Q: What does r2SCAN with semicore states give for a Zn atom (bonded to 4 O at 1.89 to 2.05 Å) in underdense amorphous InGaZnO4 of density 4.75 g/cm³ (pristine structure from quench run 1) (remark: such values missed their lab check; a learned potential made the glass)?
A: The ⁶⁷Zn quadrupole coupling constant (C_Q) is 24.4 MHz.